{"formula": "V_O near the a-HfO2/a-InGaZn4O7 interface", "case": "5.4 angstroms inside the HfO2 (amorphous) from interface 1", "xc": "TASK", "remark": "one site in one model; one charge is only metastable; the defect moves or rebonds away from this site; a lower structure may be missing; the same calculation in HSE06 missed its lab check", "transition level above valence band of amorphous InGaZn4O7 (+2/+1) [eV]": 5.01, "transition level above valence band of amorphous InGaZn4O7 (+2/0) [eV]": 4.02}
{"formula": "an O vacancy near the interface of amorphous Al2O3 on amorphous InGaZn4O7", "case": "2.2 Å into the amorphous InGaZn4O7 from interface 1, at a site bonded to 4 Zn", "xc": "DFT-HSE06", "remark": "one site in one model; a metastable level; the glass itself may hold the carrier; a lower structure may be missing; this method missed its lab check", "transition level above valence band of amorphous InGaZn4O7 (+2/+1) [eV]": 2.22, "transition level below conduction band of amorphous InGaZn4O7 (+2/+1) [eV]": 0.25, "transition level above valence band of amorphous Al2O3 (+2/+1) [eV]": 2.01, "transition level below conduction band of amorphous Al2O3 (+2/+1) [eV]": 3.43}